Computed values

Within transition-state theory on PBE0-D3(BJ) on r2SCAN+rVV10 geometries, one NH3 molecule in amorphous TiSi2O6 (remark: not checked against measurements; a learned potential made the glass; may hold only below about 10^-7 Pa; uncertain by an order of magnitude or more; a real film may be far more permeable; in some cells one of the path's saddles is unconfirmed, so the barrier may be too low, or a lower path may be missing, or counted from a lower form of the glass) is found to have a decadic logarithm of the gas permeability coefficient in mol/(m s Pa), low-concentration limit, 25 °C, median of 5 model cells of -23.3.
Within transition-state theory on r2SCAN+rVV10, one N2 molecule in amorphous LaAlO3 (at one cell's bottleneck, centred 1.44 Å from the nearest atom of the undisturbed glass, closest contact N to O 2.56 Å) (remark: not checked against measurements; a learned potential made the glass; bonds of the glass change; what the saddle joins is unconfirmed; the barrier is only a lower bound for its path; a lower path may be missing; the top is approximate, as no saddle converged; uncertain by an order of magnitude or more; a real film may be far more permeable) is found to have a decadic logarithm of the gas permeability coefficient in mol·m⁻¹·s⁻¹·Pa⁻¹ for that cell at infinite dilution and 25 °C of -63.1, a decadic logarithm of the gas permeability coefficient in mol·m⁻¹·s⁻¹·Pa⁻¹ for that cell at infinite dilution and 200 °C of -45.4 and a decadic logarithm of the gas permeability coefficient in mol·m⁻¹·s⁻¹·Pa⁻¹ for that cell at infinite dilution and 400 °C of -36.4.
One Ne atom in GeS₂ glass was studied in transition-state theory on r2SCAN on r2SCAN+rVV10 geometries (remark: not checked against measurements; a learned potential made the glass; uncertain by an order of magnitude or more; a real film may be far more permeable; in some cells the top is approximate, as no saddle converged, or the barrier is only a lower bound for its path), where its decadic logarithm of the gas permeability coefficient in mol/(m s Pa), low-concentration limit, 25 °C, median of 5 model cells equals -18.5, its decadic logarithm of the gas permeability coefficient in mol/(m s Pa), low-concentration limit, 200 °C, median of 5 model cells equals -16.5 and its decadic logarithm of the gas permeability coefficient in mol/(m s Pa), low-concentration limit, 400 °C, median of 5 model cells equals -15.5.
One N2 molecule in amorphous SnO2 was studied in transition-state theory on r2SCAN on r2SCAN+rVV10 geometries (remark: not checked against measurements; a learned potential made the glass; for the intact gas, which may also react with the glass; uncertain by an order of magnitude or more; a real film may be far more permeable; in some cells a lower path may be missing, or what the saddle joins is unconfirmed, or the top is approximate, as no saddle converged), where its decadic logarithm of the gas permeability coefficient in mol/(m s Pa), low-concentration limit, 25 °C, median of 5 model cells equals -104.6, its decadic logarithm of the gas permeability coefficient in mol/(m s Pa), low-concentration limit, 200 °C, median of 5 model cells equals -71.8 and its decadic logarithm of the gas permeability coefficient in mol/(m s Pa), low-concentration limit, 400 °C, median of 5 model cells equals -55.1.
One CO2 molecule in GeSe₂ glass (at one cell's bottleneck, centred 2.28 Å from the nearest atom of the undisturbed glass, closest contact O to Se 3.00 Å) was studied in transition-state theory on r2SCAN+rVV10 (remark: not checked against measurements; a learned potential made the glass; may hold only below about 10^5 Pa; uncertain by an order of magnitude or more; a real film may be far more permeable), where its decadic logarithm of the gas permeability coefficient in mol·m⁻¹·s⁻¹·Pa⁻¹ for that cell at infinite dilution and 25 °C equals -23.0.